Calculations on a neutral Ni vacancy in La2NiN2 (space group I4/mmm) (25-atom cell) with LDA yield an electronic DOS in a window of about ±0.4 eV centered on the Fermi energy of 0.383 states/eV per atom.
With PET-OMAD-S (machine-learned potential), we obtain for a (100)-oriented tetragonal IrRu3Hf4 surface (space group I4/mmm, No. 139) (11.4 Å film) a specific surface energy of 2.10 J m-2.
With HSE06, we obtain for monoclinic ordered MoSe0.5Te1.5 (space group C2/m, No. 12) (remark: doubtful: it includes the strain energy of another functional's geometry) a ΔEf of -0.42 eV/atom.
With TASK, we obtain for a (010) slab of orthorhombic MgTe2 (magnesium ditelluride) (space group Pnnm, No. 58) (17.6 Å film) an ionization energy of 4.96 eV.
With HSE06, we obtain for monoclinic BiMnCuSe3 (space group P21/m, No. 11) (remark: not the ground state) a volume per atom of 22.9 Å3/atom.
With SCAN+rVV10, we obtain for an As_Si center in tetragonal Hf2ScSi2 (space group P4/mbm, No. 127) (1 in 12) an electronic DOS in a window of about ±0.4 eV centered on the Fermi energy of 0.737 states/eV per atom.
Calculations on tetragonal Li2RbKTe2 (space group P4mm, No. 99) with r2SCAN+D3(BJ) yield a theoretical Eg of 3.04 eV.
With PBEsol, we obtain for a v_Sc[0] center (next to 11 Sc and 1 Ta) in tetragonal TaSc8 (space group I4/mmm, No. 139) (27-atom cell) an electronic DOS in a window of about ±0.4 eV centered on the Fermi energy of 1.495 states/eV per atom.
With SG4, we obtain for a Ga_Pt center (site 4 of 4) in tetragonal Sn2CuPt9 (space group P4/mmm, No. 123) (1 in 18) an electronic DOS in a window of about ±0.4 eV centered on the Fermi energy of 0.560 states/eV per atom.
Calculations on orthorhombic WLaB4 (space group Cmmm, No. 65) with r2SCAN yield a ΔEf of -0.49 eV/atom.
With r2SCAN+rVV10, we obtain for monoclinic MgAs4 (space group P21/c, No. 14) a directionally averaged hole effective mass (harmonic mean) of 0.305 m₀ and a median photon energy of the optical transitions of 3.874 eV.
Calculations on monoclinic SnCu2Pd2 (space group C2/m, No. 12) with PBEsol yield a wavenumber of the lowest-lying optical phonon at the Brillouin zone centre (negative if imaginary) of 99.81 cm^-1.